| Formula | Symmetry | Functional | Result |
|---|---|---|---|
| Mg2TiRh4Ga | P4/mmm | r²SCAN | mean Bader effective charge QB of Mg 1.60 e; mean Bader effective charge QB of Ti 1.52 e; mean Bader effective charge QB of Rh -1.28 e; mean Bader effective charge QB of Ga 0.41 e |
| Ca5Bi3O12 | P-62m, no. 189 | r²SCAN | mean Bader effective charge QB of Ca 1.60 e; mean Bader effective charge QB of Bi 2.39 e; mean Bader effective charge QB of O -1.27 e |
| CsAg3Cl6 | P1, no. 1 | r2SCAN+rVV10 | mean Bader effective charge QB of Cs 0.87 e; mean Bader effective charge QB of Ag 0.76 e; mean Bader effective charge QB of Cl -0.53 e |
| Pt5Ga3 | Pbam, no. 55 | r²SCAN | mean Bader effective charge QB of Pt -0.56 e; mean Bader effective charge QB of Ga 0.93 e |
| BaCuBi2 | P4/nmm, no. 129 | r2SCAN+rVV10 | mean Bader effective charge QB of Ba 1.23 e; mean Bader effective charge QB of Cu -0.10 e; mean Bader effective charge QB of Bi -0.57 e |
| SrPdO3 | Pnma, no. 62 | r²SCAN | mean Bader effective charge QB of Sr 1.63 e; mean Bader effective charge QB of Pd 1.45 e; mean Bader effective charge QB of O -1.03 e |
| Rb2Hf3OF12 | R-3m, no. 166 | r²SCAN | mean Bader effective charge QB of Rb 0.93 e; mean Bader effective charge QB of Hf 2.90 e; mean Bader effective charge QB of O -1.30 e; mean Bader effective charge QB of F -0.77 e |
| Ca2PtCuN | P4/mmm, no. 123 | r²SCAN | mean Bader effective charge QB of Ca 1.42 e; mean Bader effective charge QB of Pt -1.50 e; mean Bader effective charge QB of Cu 0.30 e; mean Bader effective charge QB of N -1.63 e |
| KLiInCl5 | C2/c | r2SCAN+rVV10 | mean Bader effective charge QB of K 0.88 e; mean Bader effective charge QB of Li 0.90 e; mean Bader effective charge QB of In 1.77 e; mean Bader effective charge QB of Cl -0.71 e |
| Ba3Rh(BO3)3 | R-3, no. 148 | r²SCAN | mean Bader effective charge QB of Ba 1.62 e; mean Bader effective charge QB of Rh 1.42 e; mean Bader effective charge QB of B 2.39 e; mean Bader effective charge QB of O -1.50 e |
| CaLaAuSi3 | Fmmm | r²SCAN | mean Bader effective charge QB of Ca 1.43 e; mean Bader effective charge QB of La 1.47 e; mean Bader effective charge QB of Au -1.50 e; mean Bader effective charge QB of Si -0.47 e |
| LaYMg17 | R3m, no. 160 | r²SCAN | mean Bader effective charge QB of La 1.12 e; mean Bader effective charge QB of Y 1.32 e |
| Tl2CoCr2Se6 | C2/m, no. 12 | r²SCAN | mean Bader effective charge QB of Tl 0.60 e; mean Bader effective charge QB of Co 0.65 e; mean Bader effective charge QB of Cr 1.24 e; mean Bader effective charge QB of Se -0.72 e |
| K2LaCeS4 | P2/m, no. 10 | r2SCAN+rVV10 | mean Bader effective charge QB of K 0.81 e; mean Bader effective charge QB of La 1.92 e; mean Bader effective charge QB of Ce 1.89 e; mean Bader effective charge QB of S -1.35 e |
| LiGeVTe3 | P21/m, no. 11 | r2SCAN+rVV10 | mean Bader effective charge QB of Li 0.89 e; mean Bader effective charge QB of Ge 0.37 e; mean Bader effective charge QB of V 1.16 e; mean Bader effective charge QB of Te -0.81 e |
| Ti4MnPd3 | P4/mmm, no. 123 | r²SCAN | mean Bader effective charge QB of Ti 1.27 e; mean Bader effective charge QB of Mn -1.26 e; mean Bader effective charge QB of Pd -1.27 e |
| Y3Sc2Mg2 | Cmmm, no. 65 | r²SCAN | mean Bader effective charge QB of Y 0.72 e; mean Bader effective charge QB of Mg -0.59 e |
| CaAg4 | I4/m, no. 87 | r²SCAN | mean Bader effective charge QB of Ca 1.37 e; mean Bader effective charge QB of Ag -0.34 e |
| Zr6TiAs2 | P-62m | r²SCAN | mean Bader effective charge QB of Zr 0.80 e; mean Bader effective charge QB of Ti -1.03 e; mean Bader effective charge QB of As -1.88 e |
| CrNi6Ag | P4/mmm, no. 123 | r²SCAN | mean Bader effective charge QB of Cr 0.87 e; mean Bader effective charge QB of Ni -0.12 e; mean Bader effective charge QB of Ag -0.17 e |
| C12H10Br2Te | I41, no. 80 | r2SCAN+rVV10 | mean Bader effective charge QB of C -0.09 e; mean Bader effective charge QB of H 0.08 e; mean Bader effective charge QB of Te 1.30 e; mean Bader effective charge QB of Br -0.50 e |
| Tl2Zr(AsO4)2 | P-3, no. 147 | r²SCAN | mean Bader effective charge QB of Tl 0.83 e; mean Bader effective charge QB of Zr 2.79 e; mean Bader effective charge QB of As 2.85 e; mean Bader effective charge QB of O -1.27 e |
| CsK4AgP2 | P63/mmc, no. 194 | r2SCAN+rVV10 | mean Bader effective charge QB of Cs 0.65 e; mean Bader effective charge QB of K 0.73 e; mean Bader effective charge QB of Ag -0.32 e; mean Bader effective charge QB of P -1.62 e |
| Sr2NiBiN | P4/mmm, no. 123 | r²SCAN | mean Bader effective charge QB of Sr 1.39 e; mean Bader effective charge QB of Ni 0.13 e; mean Bader effective charge QB of Bi -1.45 e; mean Bader effective charge QB of N -1.45 e |